First-principles data

| Compound | Space group | Theory | Magnetic moment per atom [μ_B/atom] |
|---|---|---|---|
| Sr3YTiO6 | R-3c | DFT (r2SCAN) | 0.00 |
| CuMgFeO4 | Imma | r2SCAN+U | 0.00 |